DFT results

crystal & case & method & magnetic moment summed over the atomic spheres of the SiHCl at 244 fs [μ_B] \\
\hline
hydrogen-terminated Si$_{0.5}$Ge$_{0.5}$ (100)-(2×1) with singly capped dimer atoms, modified by adding 3.3 × 10¹⁴ cm⁻² of HCl & recoil ejection of SiHCl from the surface, recoil: 5.953 eV to whole SiHCl, direction: outward normal, Si-Ge bonds to surface: 2, depth of group's Si below highest atom: 3.49 Å, cell: 1.22 nm², temperature: 0 K, one trajectory & r2SCAN molecular dynamics & 0.00 \\